Task: estimate the DFT-r2SCAN result for orthorhombic Mg7Rh2Sn2 intermetallic in Immm, orthorhombic.
Answer: imaginary part of the interband dielectric function at 0.5 eV 63, imaginary part of the interband dielectric function at 0.75 eV 40, imaginary part of the interband dielectric function at 1 eV 25, imaginary part of the interband dielectric function at 1.25 eV 22, imaginary part of the interband dielectric function at 1.5 eV 20 and imaginary part of the interband dielectric function at 2 eV 19

Task: estimate the r²SCAN+rVV10 result for tetragonal MgSnBi2 intermetallic in I-42d, tetragonal.
Answer: imaginary part of the interband dielectric function at 3 eV 15 and imaginary part of the interband dielectric function at 5 eV 7.0

Q: What does DFT-r2SCAN give for orthorhombic YGeSb in Cmcm, orthorhombic?
A: The imaginary part of the interband dielectric function at 3 eV is 16 and the imaginary part of the interband dielectric function at 5 eV is 9.3.

Q: What does DFT-r2SCAN give for tetragonal calcium platinum zinc phosphide Ca2Pt7ZnP3 in I-4m2, tetragonal?
A: The imaginary part of the interband dielectric function at 3 eV is 11 and the imaginary part of the interband dielectric function at 5 eV is 7.2.

Task: estimate the DFT-r2SCAN result for orthorhombic Y3TeO7 in Cmcm, orthorhombic.
Answer: imaginary part of the interband dielectric function at 3 eV 0.68 and imaginary part of the interband dielectric function at 5 eV 1.0

Task: estimate the DFT-r2SCAN result for tetragonal barium calcium palladium germanide Ba2CaPd4Ge3 in P-4m2, tetragonal.
Answer: imaginary part of the interband dielectric function at 3 eV 9.2 and imaginary part of the interband dielectric function at 5 eV 5.6

Q: What does DFT-r2SCAN give for orthorhombic Sc6Ru5 intermetallic in Immm, orthorhombic?
A: The imaginary part of the interband dielectric function at 3 eV is 16 and the imaginary part of the interband dielectric function at 5 eV is 12.

Q: What does DFT-r2SCAN give for orthorhombic Mg8InAl2 intermetallic in Imm2, orthorhombic?
A: The imaginary part of the interband dielectric function at 3 eV is 6.7 and the imaginary part of the interband dielectric function at 5 eV is 1.1.